Simulation summary

orthorhombic Ni₄Ti₃Si₄ (Immm) by DFT-r2SCAN => reflectivity at 450 nm 47 %, reflectivity at 550 nm 53 %, reflectivity at 633 nm 54 %, reflectivity at 650 nm 54 %